compound, symmetry, system, functional, remark, result
trigonal ZrZnP, "P31m, No. 157", "S-on-P substitution (next to 3 Zn and 6 Zr), 1 out of 9", SevenNet-l3i5 (machine-learned potential), -, ΔE_sub -0.01 eV
Sn4C3Ge, R3m, "neutral Sn-on-Ge antisite, 32-atom cell", r2SCAN, -, average outward displacement of the defect's nearest neighbors 0.118 Å; largest host-atom relaxation distance 0.173 Å
defect chalcopyrite CdAl2Te4, "I-4, No. 82", -, PET-OMat-S+D3(BJ) (machine-learned potential), -, E_f -0.40 eV atom⁻¹
TiTaSi2, P-6m2, -, PBE, -, density of states N(E) averaged over approximately E_F ± 0.4 eV 0.511 states/eV per atom
Sb2S2BrI, -, "Se-on-I substitution in a sheet, Se doping level: 25%", PBE, doubtful, ionisation energy 5.31 eV
monoclinic KSbP2S7, "C2, No. 5", -, PBE, -, computed largest eigenvalue gap in the neighborhood of the Fermi level 2.222 eV; computed HOMO-LUMO energy gap ΔE_HL 2.222 eV
WMoSi4, -, "(100) surface slab, ~8 Å slab cut parallel to {001} of the tetragonal parent structure, with Ge occupying the outermost Si sites", LDA, -, density of states N(E) averaged over approximately E_F ± 0.2 eV 0.581 states/eV per atom
monoclinic K8SnPbI12, "P2/m, No. 10", -, PET-OMat-S+D3(BJ) (machine-learned potential), -, shear sound speed (polycrystalline) 1.279 km s⁻¹; Debye temperature derived from elastic moduli 123.9 K
cubic Lu4MgHgS8, "F-43m, No. 216", -, PBE+D3(BJ), -, m_e* 0.18 m0
antifluorite lithium telluride, "Fm-3m, No. 225", -, SCAN, -, computed VBM–CBM gap 2.88 eV
orthorhombic MgSn3O4, "Amm2, No. 38", "atomically thin sheet, thickness of 2 layers", LAK, doubtful, ionisation energy 5.16 eV
monoclinic PbCdI4, "P2/m, No. 10", -, HSE06, -, computed VBM–CBM gap 2.93 eV